Computed values

With AM05, we obtain for Fr2CuCl5 [P4/mmm] a density of states within about 0.2 eV of the Fermi level of 0.590 states/eV per atom, a spin polarisation near the Fermi level of 33.89 % and a largest spin moment on one atom of 0.212 μB.
Calculations on Cd4Hg2S3Te2Se [Cm] with DFT (PBEsol) yield a shear modulus (Hill average) of 14.53 GPa, a Young's modulus (Hill average) of 39.75 GPa, a highest zone-centre vibration of the computed cell of 278.2 cm⁻¹, an energy of mixing from Cd4Hg2S3Te3 and Cd4Hg2S3Se3 in the Cm structure of 8.379 meV/atom, a Poisson's ratio (Hill average) of 0.368 and a longitudinal speed of sound in a polycrystal of 3.337 km/s.
With PET-MAD-S 1.6 (machine-learned potential), we obtain for HgZn2S2Te [P3m1] a formation energy of -0.6 eV/atom.
With QSGW, we obtain for Sr2CaO3 [P-3m1] (-1% isotropic strain within the (0001) plane) a calculated smallest direct gap of 6.886 eV.